At the r2SCAN level, V$_2$Sr$_3$AsO$_7$ (space group Cm) (two solute atoms near each other) shows a shortest distance between the two As atoms of 2.517 Å.